Ti2NbVO8 (P1), Pb substituting for Ti (site 2 of 2), 1 in 6 by DFT-r2SCAN => M_tot per cell 4 μB, maximum site-projected spin moment 1.177 μB
Mg5S3Se2 (#160) by rSCAN => calculated bandgap 3.26 eV
Hf2SSe2Te (#156) by DFT-r2SCAN (remark: doubtful: it includes the strain energy of another functional's geometry) => E_form -1.47 eV per atom
monoclinic lithium metaborate, (010)-oriented surface, 4.4-Å-thick slab by LAK (remark: doubtful: it includes the strain energy of another functional's geometry) => surface energy σ 1.10 J m-2